Simulation summary

At the r2SCAN+rVV10 level, RbAuNpS3 [Cmcm] shows a 4p orbital population per Rb atom (occupied states) of 6.0, a centre of gravity of the occupied Rb 4p states with respect to the top of the valence band of -10.65 eV, a 5d orbital population per Au atom (occupied states) of 9.5, a centre of gravity of the occupied Au 5d states with respect to the top of the valence band of -3.79 eV, a 6d orbital population per Np atom (occupied states) of 2.4 and a 5f orbital population per Np atom (occupied states) of 4.0.

At the DFT-r2SCAN level, FeCo3Ga2 [P4/mmm] shows a 3d orbital population per Fe atom (occupied states) of 6.6, a band center ε_3d − E_F of occupied Fe states of -3.45 eV, a 3d orbital population per Co atom (occupied states) of 7.9, a band center ε_3d − E_F of occupied Co states of -2.18 eV, a 4s orbital population per Ga atom (occupied states) of 1.1 and a band center ε_4s − E_F of occupied Ga states of -7.77 eV.

According to r2SCAN+rVV10, Sr2SnSbSe5 [Cmc2_1] has a 4p orbital population per Se atom (occupied states) of 4.8 and a band center ε_4p − E_F of occupied Se states of -3.51 eV.

At the DFT-r2SCAN level, Nb4Mo2Sn3C3 [C2/c] shows a 5p orbital population per Sn atom (occupied states) of 2.7, a band center ε_5p − E_F of occupied Sn states of -3.81 eV, a 2p orbital population per C atom (occupied states) of 3.1 and a band center ε_2p − E_F of occupied C states of -5.02 eV.

At the r2SCAN+U+rVV10 level, Cs2AgCrI6 [Fm-3m] shows a 5p orbital population per I atom (occupied states) of 5.5 and a centre of gravity of the occupied I 5p states with respect to the top of the valence band of -1.57 eV.

At the r2SCAN+rVV10 level, C6H6AgClO4 [Cmcm] shows a 4d orbital population per Ag atom (occupied states) of 9.9, a centre of gravity of the occupied Ag 4d states with respect to the top of the valence band of -1.82 eV, a 1s orbital population per H atom (occupied states) of 0.7, a centre of gravity of the occupied H 1s states with respect to the top of the valence band of -5.40 eV, a 2p orbital population per C atom (occupied states) of 2.9 and a centre of gravity of the occupied C 2p states with respect to the top of the valence band of -4.31 eV.

At the DFT-r2SCAN level, rubidium hydrogen sulphate [Pc] shows a 4p orbital population per Rb atom (occupied states) of 6.0, a centre of gravity of the occupied Rb 4p states with respect to the top of the valence band of -7.99 eV, a 1s orbital population per H atom (occupied states) of 0.4, a centre of gravity of the occupied H 1s states with respect to the top of the valence band of -8.41 eV, a 3p orbital population per S atom (occupied states) of 1.3 and a centre of gravity of the occupied S 3p states with respect to the top of the valence band of -5.97 eV.

At the DFT-r2SCAN level, NaAuGe [Imm2] shows a 5d orbital population per Au atom (occupied states) of 9.7, a band center ε_5d − E_F of occupied Au states of -4.58 eV, a 4s orbital population per Ge atom (occupied states) of 1.6, a band center ε_4s − E_F of occupied Ge states of -8.37 eV, a 4p orbital population per Ge atom (occupied states) of 3.1 and a band center ε_4p − E_F of occupied Ge states of -2.88 eV.

At the DFT-r2SCAN level, PtAuSb [C2/m] shows a 5d orbital population per Pt atom (occupied states) of 9.1, a band center ε_5d − E_F of occupied Pt states of -3.43 eV, a 5d orbital population per Au atom (occupied states) of 9.7, a band center ε_5d − E_F of occupied Au states of -4.31 eV, a 5s orbital population per Sb atom (occupied states) of 1.8 and a band center ε_5s − E_F of occupied Sb states of -9.53 eV.

According to DFT-r2SCAN, Sc5In2Bi [I4/mcm] has a 6s orbital population per Bi atom (occupied states) of 1.7, a band center ε_6s − E_F of occupied Bi states of -11.70 eV, a 6p orbital population per Bi atom (occupied states) of 3.9 and a band center ε_6p − E_F of occupied Bi states of -3.30 eV.

According to DFT-r2SCAN, FrPbSn [P4/nmm] has a 6s orbital population per Pb atom (occupied states) of 1.7, a band center ε_6s − E_F of occupied Pb states of -8.48 eV, a 6p orbital population per Pb atom (occupied states) of 2.4, a band center ε_6p − E_F of occupied Pb states of -2.73 eV, a 5s orbital population per Sn atom (occupied states) of 1.6 and a band center ε_5s − E_F of occupied Sn states of -6.78 eV.

According to r2SCAN+U, LiTlPuCl6 [P-31c] has a 3p orbital population per Cl atom (occupied states) of 5.4 and a centre of gravity of the occupied Cl 3p states with respect to the top of the valence band of -1.70 eV.

At the r2SCAN+rVV10 level, BaNi4Bi12 [Im-3] shows a 5p orbital population per Ba atom (occupied states) of 6.0, a band center ε_5p − E_F of occupied Ba states of -14.30 eV, a 3d orbital population per Ni atom (occupied states) of 8.9, a band center ε_3d − E_F of occupied Ni states of -1.99 eV, a 6s orbital population per Bi atom (occupied states) of 1.9 and a band center ε_6s − E_F of occupied Bi states of -11.07 eV.

According to r2SCAN+U, KUSiO5 [C2/c] has a 3p orbital population per K atom (occupied states) of 6.0, a centre of gravity of the occupied K 3p states with respect to the top of the valence band of -11.78 eV, a 6d orbital population per U atom (occupied states) of 1.6, a centre of gravity of the occupied U 6d states with respect to the top of the valence band of -3.96 eV, a 5f orbital population per U atom (occupied states) of 2.5 and a centre of gravity of the occupied U 5f states with respect to the top of the valence band of -1.52 eV.

At the DFT-r2SCAN level, La5Ga2Al [I4/mcm] shows a 4p orbital population per Ga atom (occupied states) of 2.2, a band center ε_4p − E_F of occupied Ga states of -1.36 eV, a 3p orbital population per Al atom (occupied states) of 2.2 and a band center ε_3p − E_F of occupied Al states of -1.13 eV.

According to r2SCAN+rVV10, Rb2U2HfSe6 [C2/m] has a 4p orbital population per Se atom (occupied states) of 4.7 and a centre of gravity of the occupied Se 4p states with respect to the top of the valence band of -3.40 eV.